First-principles data

Ni2Ti3Si3 (space group Cmcm, No. 63)
functional: r2SCAN
average interband ε₂ between 800 and 2500 nm: 34

Ba4N2HCl (space group R-3m, No. 166)
functional: r2SCAN+rVV10
mn* parallel to the (001) plane: 0.68 m_e
me*[001]: 0.87 m_e

Sn3FeZr5 (space group P6_3/mcm, No. 193)
functional: r2SCAN
density of states at the Fermi level with spin-orbit coupling: 0.60 per eV per atom

GaRh3O6 (space group P2/m)
functional: r2SCAN
remark: metallic, and in good metals electrons carry most of the heat
bulk modulus divided by modulus of rigidity: 2.74
compressional wave velocity: 6.82 km s⁻¹
transverse wave speed cT: 3.38 km s⁻¹
Debye velocity: 3.79 km s⁻¹
Debye temp.: 511 K
κph,min: 1.5 W/m-K

SrYPt2As2 (space group P63/mmc)
functional: r2SCAN
400–700 nm absorption cross section per volume of a sphere in water in the small-particle limit: 21 μm²/μm³
700–1350 nm absorption cross section per volume of a sphere in water in the small-particle limit: 6.0 μm²/μm³

In2Ag2Ca (space group C2/m, No. 12)
functional: r2SCAN
calculated bandgap: 0.0 eV

PdRb2P2 (space group Cmcm, No. 63)
functional: r2SCAN+SOC
spin splitting of the valence band: 0.00 meV
valence-band spin-splitting coefficient α: 0.00 eV Å
spin-orbit-induced spin splitting in the conduction band: 0.00 meV
conduction-band spin-splitting coefficient α: 0.00 eV Å

Sc6Sb2AsSe3 (space group C2/m)
functional: r2SCAN
formation enthalpy: -1.5 eV atom⁻¹